Simulation summary

At the LDA on r2SCAN+rVV10 geometries level, a metal-ferroelectric-metal stack of (001)-oriented P4mm PbZr0.5Ti0.5O3 and Pt(001) electrodes at zero bias (16 cation planes thick, ending in (Zr,Ti)O2 below and PbO above, ordered alloy, fcc Pt strained to fit the film, abrupt single-domain model, polarized away from the top interface) (remark: the same calculation in HSE06 missed its lab check) shows an electron barrier height for polarization directed away from the interface of 1.68 eV, a Φn (P pointing toward the interface) of 0.66 eV, a p-type SBH (polarization away from the interface) of 0.67 eV and a Φp (P pointing toward the interface) of 1.69 eV. According to RPBE//r2SCAN+rVV10, the etch step (*O)3SiF + HF(g) + NH3(g) → (*O)2SiF2 + *OH + NH3(g) (HF breaking the Si-O back bond, with NH3 as the proton's relay) on amorphous SiO2 with a surface OH concentration of 4.1 × 10¹⁴ cm⁻² (Si site with initial d(Si–F) = 1.59 Å and d(Si–O) = 1.60, 1.63, 1.63 Å, 1.45 nm² supercell) (remark: not checked against measurements; one patch of a glass that a learned potential made; one site of one small amorphous model; the reference surface relaxed to a lower form; the surface is metastable, as it has a lower form) has a reaction energy ΔE = E(separated products) − E(separated reactants) of -0.51 eV, an E_rxn at the best site found, isolated reactants to isolated products of -1.30 eV and a reaction energy from the separated reactants to the adsorbed products, before desorption of -0.91 eV. According to RPBE//rev-vdW-DF2, the reaction Ir(MeCp)(chd)* → Ir(chd)* + (MeCp)* on Ir(100) (chd: 1,3-cyclohexadiene) (remark: an adsorbate's ring lies on the surface, and has nearly left its metal) has an activation energy (Ea) relative to the adsorbed reactant state of 0.43 eV. At the r2SCAN-D4/SMD//B3LYP-D4 level, NH3-assisted hydrolysis of the Si–O bond in Si(OH)3–OPO(OH)2 (PSG cluster model) in aqueous solution (3 additional explicit H₂O, etchant at 1 mol L⁻¹, associative reaction path) (remark: this method missed its lab check; in ωB97M-V/SMD it lies below a neighboring minimum, so is no barrier from that side) shows a relative free energy of TS2 at 25 °C (Si-O cleavage, separated reactants taken as zero) of -26.6 kJ mol⁻¹. According to r2SCAN on HSE06 geometries, the (Sc_Hf–v_O) defect complex in baddeleyite-type HfO2 (charge +2, spin 1/2, on the O site with 3 Hf at a mean 2.08 Å, about C1 symmetry, nucleus: Hf with 6 O at 2.02 to 2.22 Å, 3.61 Å from the atom with the most spin) (remark: the isotropic part lacks core polarization) has an A_iso(¹⁷⁷Hf) of -4.75 MHz and a ¹⁷⁷Hf anisotropic hyperfine parameter b (A∥ = a + 2b) of 0.23 MHz. According to HSE06 on r2SCAN geometries, a Zn atom (bonded to 5 O; to 4 O without the defect; 3.69 Å from the defect) at an O vacancy (charge 0; the missing O was bonded to 3 Ga; nearest metals Ga at 1.4 Å, Ga at 1.7 Å, Ga at 2.4 Å, Zn at 3.4 Å and Zn at 3.7 Å) in amorphous gallium-zinc oxide (1:2 Ga:Zn) (remark: such values missed their lab check; a learned potential made the glass; includes a lasting rearrangement of the glass) has a C_Q(⁶⁷Zn) of -16.1 MHz. According to a collision-limit estimate on ωB97M(2)//PBE0-D3(BJ), the gas-phase reaction LaCp2I → LaCp2 + I (remark: not checked against measurements) has a log₁₀ of the upper-bound high-pressure-limit rate coefficient in s⁻¹ at 200 °C of -27.1, a log₁₀ of the upper-bound high-pressure-limit rate coefficient in s⁻¹ at 300 °C of -19.4 and a log₁₀ of the upper-bound high-pressure-limit rate coefficient in s⁻¹ at 400 °C of -14.0. According to PBEsol ΔSCF on r2SCAN+rVV10 geometries, an N atom (in C9H17HfN2; bonded to 2 C and Hf; accepting an H bond from N; one of 2 alike) of the adsorbed product of the step N-H* + HfCp(NMe2)3 → N-Hf(C5H5)(NMe2)2* + HNMe2 on β-Si3N4(0001) with 6.0 NH2 and 6.0 NH per nm² (coverage 0.67 per nm²) (remark: not checked against measurements; the product may have lower forms) has a nitrogen 1s core-electron binding-energy shift relative to N bonded to 2 C and Hf in gaseous HfCp(NMe2)3, averaged over 3 such atoms of -0.92 eV. At the HSE06 ΔSCF level, an O atom (bonded to 4 Hf at 2.16 to 2.30 Å; 3.1 Å from the defect's centre; 5.2 Å into the monoclinic HfO2 from the interface) at interstitial H (charge +1; 5.6 Å into the monoclinic HfO2 from the interface) in a stack of HfO2 (monoclinic, (001) orientation) on SiO2 (amorphous) (remark: atoms' shifts narrowly missed their lab check; one small model of the interface) shows an O 1s BE shift vs. the mean BE inside defect-free m-HfO2 of 0.65 eV. At the PBEsol on r2SCAN geometries level, manganese diffusion by exchange with a vacancy in orthorhombic Mo2C [#60] (on the Mo site, paired with a V_Mo, axes a < c < b) (remark: not checked against measurements) shows a solute–vacancy binding enthalpy at 0 K (positive when the pair is bound) of 0.21 eV. According to r²SCAN, Si-site-doped SiGe (F-43m) with 3.7×10²⁰ S atoms per cm³ (1.56% of that sublattice) (ordered alloy, neutral dopants in a periodic supercell, undoped r2SCAN lattice parameters, -43m site symmetry, without SOC) (remark: not checked against measurements; another form is close in energy, and other methods may prefer it; its carriers are neither clearly free nor bound) has a theoretical mean energy of the in-gap impurity band above the valence band maximum of 0.62 eV, a theoretical minimum energy E_min of the impurity-derived gap states (vs. VBM) of 0.23 eV, a theoretical in-gap impurity band maximum above the valence band edge of 0.75 eV, an occupancy of the in-gap impurity band of 95 %, a degree of localisation on S of the impurity band in the gap of 12 % and a contribution of the atoms neighboring S to the in-gap impurity band of 40 %. At the RPBE on r2SCAN+rVV10 geometries level, the short-circuited TaN(111)/Pca2_1-Hf0.5Zr0.5O2(001)/TaN(111) heterostructure with each electrode terminated by its Ta plane (cation-ordered alloy, 8 cation planes thick, rocksalt TaN coherently strained to the film, sharp interfaces, no domain walls, P with respect to cubic fluorite, nitrogen excess of 1/2 per outermost cation at the upper interface, P toward that interface) (remark: not checked against measurements; an electrode reconstructed; the film became distorted at an interface; an electrode reconstructed in the reference capacitor; includes any change in the interface's reconstruction) shows a ΔE(stoichiometric → N-rich interface), with N taken from N2 at 0 K, uncorrected of -2.41 eV per N added. According to RPBE//r2SCAN+rVV10, the etch step *NiCl + *Cl → NiCl2(g) (the Ni is an adatom, and takes Cl from the terrace) on Ni(111) at a terrace loading of 4.8 Cl/nm² (in-plane supercell area: 0.83 nm2) (remark: not checked against measurements; another form of the site takes a further ligand with no barrier) has a ΔE_rxn before desorption of the products of -0.25 eV and an energy of reaction forming the adsorbed product, lowest-energy structure found of -0.50 eV. According to rev-vdW-DF2, the decomposition of adsorbed Si3H8 to adsorbed SiH3SiHSiH3 and adsorbed H on silicon-terminated C54 TiSi2(111) with 5.9 preadsorbed iodine atoms per square nanometer (periodic surface cell of 1.36 square nanometres) (remark: this method missed its lab check on clean surfaces' barriers; the surface itself rearranges; the layer rearranges into a higher form than its reference, and a lower one may exist; the layer has a lower arrangement that the search missed) has an activation energy of the reverse reaction from the separately adsorbed products of 1.19 eV. According to CCSD(T)//ωB97X-D3(BJ), the gas-phase dissociation ZrCl3(OEt) → ZrCl2(OEt) + Cl (remark: not checked against measurements) has a dissociation energy at 0 K of 5.00 eV. According to r2SCAN on HSE06 geometries, the (La_Hf–Si_Hf) defect complex in HfZrO4 [#7] (polar orthorhombic phase, Hf and Zr in alternate (001) planes, charge 0, spin 1/2, about C1 symmetry, nucleus: O with 1 O at 2.09 Å, 1 Hf at 2.14 Å and 2 Zr at 2.17 to 2.26 Å, with the most spin) (remark: a lower, rearranged state exists) has a ¹⁷O quadrupole coupling constant of -9.39 MHz and a Voronoi spin population of the atom of 0.586 electrons. At the PBEsol level, tin interfacial diffusion at the coincidence-lattice interface of Rh(111) against O-terminated SiO2 α-quartz (0001) (13:4 coincidence cell, rotation angle 13.9°, SiO2 strained by -1.5% and -1.5%) (remark: the same calculation in r2SCAN missed its lab check; an idealized interface; metastable, as the host can rebuild around the defect; may depend on the cell's width) shows an Em of the Sn interstitial/interstitialcy along [-101] of 3.18 eV and an Em of the Sn interstitial/interstitialcy along [1-21] of 3.18 eV. According to LAK on r2SCAN geometries, an O atom (bonded to 1 In and 2 Ga; 3.78 Å from the defect) at interstitial H (charge +1; as a hydroxyl; nearest metals Ga at 2.2 Å, Ga at 2.4 Å, Ga at 2.7 Å, Ga at 2.7 Å and Ga at 2.8 Å) in amorphous indium-gallium oxide (1:2 In:Ga) (remark: such values missed their lab check; a learned potential made the glass; includes a lasting rearrangement of the glass) has a C_Q (e²qQ/h) of ¹⁷O of 4.07 MHz. At the r²SCAN level, the (As_N–B_Ga) defect complex in GaN (Cs-symmetric defect, net charge 0) shows an interatomic distance d_B–N from the defect B, averaged over 3 adjacent N atoms of 1.635 Å and a total spin moment m_spin of 0 μB. According to r²SCAN, H interstitial in amorphous In-Ga-Mg-O (In:Ga:Mg = 1:1:1) (N = 154 atoms, sample 5) (remark: a learned potential made the glass; not checked against measurements; the RPA puts such levels lower in energy) has an Ec − E(+1/-1) between the ground-state sites of the two charge states (q = -1: hydride only) of -0.93 eV and a trap depth below EC of the (+1/-1) level, with the energetically preferred site taken for each charge of -0.67 eV. At the DD-PBE0 on HSE06 geometries level, Zn on Ga's site next to Zn on Ga's site in zinc-blende GaP [F-43m] (charge -1, spin 1/2, about C2v symmetry, nucleus: P with 2 Ga at 2.32 Å and 2 Zn at 2.39 Å, with the most spin) (remark: probably depends on the cell's size; the isotropic part lacks core polarization) shows an isotropic ³¹P hyperfine coupling constant of 27.5 MHz and a ³¹P dipolar HFC A_dip (A∥ = A_iso + 2A_dip) of 73.8 MHz. At the PBEsol on HSE06 geometries level, Hf on Zr's site next to Mg on Zr's site in monoclinic ZrO2 [P21/c] (charge -1, spin 1/2, about C1 symmetry) (remark: this charge is never the stable one) shows a spin population summed over all Hf atoms of -0.01 electrons, a spin population summed over all Mg atoms of 0.00 electrons, a spin population summed over all O atoms of 1.04 electrons and a spin population summed over all Zr atoms of -0.03 electrons. At the r2SCAN on r2SCAN+rVV10 geometries level, one H2O molecule in amorphous ZrSiO4 (at one cell's bottleneck, in a ring of 1 Zr, 6 Si and 7 O atoms, centred 1.88 Å from the nearest atom of the undisturbed glass, closest contact H to O 1.92 Å) (remark: not checked against measurements; a learned potential made the glass; for the intact gas, which may also react with the glass; a lower path may be missing) shows an activation energy of permeability (peak of the lowest-barrier path across the glass, gas-phase reference) of 0.77 eV and a migration energy Em (deepest site to the peak of the lowest-barrier path across the glass) of 1.64 eV. According to LAK on r2SCAN geometries, an In atom (bonded to 5 O; 3.35 Å from the defect) (the lower in coupling of 2 such) at an O vacancy with one H 4.6 Å away (charge +1; as H on metal; the missing O was bonded to 1 In and 3 Zn; the metals nearest to the vacant site are Zn at 1.9 Å, Zn at 2.3 Å, In at 2.6 Å, Zn at 2.9 Å and Ga at 3.2 Å) in amorphous InGaZnO4 (cooled at 270 K/ps) (remark: such values missed their lab check, which had only other elements; a learned potential made the glass; includes a lasting rearrangement of the glass) has a ¹¹⁵In quadrupole coupling C_Q (eQV_zz/h) of -154 MHz. According to rev-vdW-DF2, C on S's site beside C on S's site in the same plane in free-standing monolayer 2H-WS2 (remark: not checked against measurements) has a formation energy when neutral (from graphite and α-S) of 7.26 eV. At the HSE06 level, B on N's site next to B on N's site in h-BN [P63/mmc] (at the measured lattice, charge +1, spin 1/2, about Cs symmetry, nucleus: B with 2 N at 1.41 to 1.42 Å and 1 B at 1.62 Å, 1.62 Å from the atom with the most spin, mean of 2 alike) (remark: in a test radical the isotropic part was over 25% off the all-electron value) shows a smallest-magnitude ¹¹B A-tensor principal component of -9.99 MHz, an intermediate-magnitude principal value of the ¹¹B hyperfine tensor of -11.6 MHz, a boron-11 HFC principal value (largest in magnitude) of -13.6 MHz and a core spin-polarisation contribution to the ¹¹B Fermi contact term of 1.22 MHz. At the r2SCAN with a full core hole level, an O atom (neighbours In at 2.09 Å (which has 4 O), In at 2.12 Å (5 O), Zn at 2.17 Å (4 O), In at 2.18 Å (5 O); 2.32 Å from the defect) at an O vacancy (charge +2; the missing O was bonded to 2 In, 1 Ga and 1 Zn; nearest metals Ga at 2.1 Å, Zn at 2.4 Å, In at 2.4 Å, In at 2.7 Å and Ga at 3.0 Å) in a-InGaZnO (In:Ga:Zn = 2:1:2) (remark: such values missed their lab check; a learned potential made the glass; includes a lasting rearrangement of the glass) shows an O K-edge absorption onset shift relative to the same atom without the defect of 0.29 eV and a shift in the center of gravity of the O K-edge absorption relative to the same atom without the defect of -0.29 eV. According to ωB97M-V with measured sublimation enthalpies, the reaction Ru(CH2CHCHCH2)(CO)3(g) + 3/8 (CH3)3CNH2(g) → Ru(s) + 11/8 CH2CHCHCH2(g) + 3/8 CH3CCH(g) + 3/2 CO2(g) + 3/8 HCN(g) (remark: this method missed its lab check) has a reaction enthalpy at 298 K of 0.84 eV. At the r²SCAN level, Co occupying a Ru site at the coincidence-site-lattice Σ9 (221)[1-10] symmetric tilt boundary in CsCl-type RuAl (solute at the Ru site with the most free volume, 1 atom per 0.80 nm²) (remark: not checked against measurements) shows a ΔE_seg from a substitutional site in bulk RuAl (negative = attractive) of 0.39 eV. According to rev-vdW-DF2, an ordered monolayer of the amine C6H7N (R-NH2 → RNH2*, R = phenyl) on Pt(111) (clean surface) (areal density 5 nm⁻², 2-molecule supercell) (remark: this kind of calculation missed its lab check; such tilts were far too large; not every molecule is bonded to the surface) has a tail tilt ⟨θ⟩ from the surface normal of 42.5 degrees. At the r2SCAN+rVV10//rev-vdW-DF2 level, dissociation of adsorbed HBr into Br* and H* on Mo(321) at a Br precoverage of 7.2 nm⁻² (periodic surface cell of 1.11 square nanometres) (remark: the same calculation in rev-vdW-DF2 missed its lab check on clean surfaces' barriers; any barrier to entering the layer is left out; the saddle is mainly another motion than the bond's breaking) shows a transition-state energy relative to the gas-phase reactant of -0.26 eV. At the HSE06 level, Os on Mg's site in MgO [Fm-3m] (net spin 1 μB at charge +1 and 0 μB at charge 0) (remark: such energies were too low in their lab check) shows an Eem for electron capture at q = +1 (vertical, if radiative) of 1.79 eV, a vertical optical transition energy for electron ionization at q = 0 of 4.17 eV, a vertical emission energy for radiative capture of a hole by the defect in charge state 0 of 2.37 eV and a vertical photoionization energy for hole emission from charge state +1 of 4.75 eV.